Simulation summary

Formula, Symmetry, Functional, net spin moment [Bohr magnetons per atom]
NaMnSb, Pnma, r2SCAN+rVV10, 0.0
alpha-TeI, -, r2SCAN+rVV10, 0.0
AgAuCl4, P21/c, rev-vdW-DF2, 0.0
Mo2ReB2, "P4/mbm, no. 127", DFT-PBE, 0.0
CoAlO3, "R32, no. 155", r2SCAN+U, 0.0
Ti2O3(SO4), "F222, no. 22", DFT-HSE06, 0.0
TlLuF4, "I4/mcm, no. 140", DFT-r2SCAN, 0.0
Cs4AuI3, Pm-3m, DFT-PBE, 0.0
Li2CuAuO4, "P-1, no. 2", DFT-r2SCAN, 0.0
LiGaSe2, I-42d, rev-vdW-DF2, 0.0
LuHfTaO6, "Cm, no. 8", DFT-r2SCAN, 0.0
Sc3Hf3CoGa2, "P-62m, no. 189", DFT-PBE, 0.0
KNaMn4As4, "P4/mmm, no. 123", DFT-r2SCAN, 0.0
LiEu4B3N6, "Im-3m, no. 229", DFT-PBE, 2.0
CaFeO(AsO4), C2/c, r2SCAN+rVV10, 0.0
GaTaO4, "P2_1, no. 4", r2SCAN+rVV10, 0.0